First-principles data

1. WBeN₂ (space group P6₃mc): HSE06 calculated minimum vertical gap between the valence and conduction bands 2.02 eV